Within PBEsol+DMFT, the (001) surface of V4SbSe8 [F-43m] (5.1 Å film) is found to have a maximum dynamically screened moment of a d shell in the paramagnetic state of 1.950 Bohr magnetons and a largest instantaneous d-shell moment m_inst of 2.439 Bohr magnetons.
monoclinic NiAgSe3 [C2/m, no. 12] was studied in DFT-LDA (remark: doubtful: it includes the strain energy of another functional's geometry), where its E_f equals -0.12 eV atom⁻¹.
A neutral Sr-on-Pt antisite in BaSrPtZn [R3m] (28-atom cell) was studied in BEEF-vdW, where its density of electronic states g(E) within roughly 0.4 eV on either side of the Fermi level equals 0.825 states/eV per atom.
Within r2SCAN meta-GGA, Ba2Al3GaSe8 [Pm] is found to have an electron band mass of 0.55 m_e.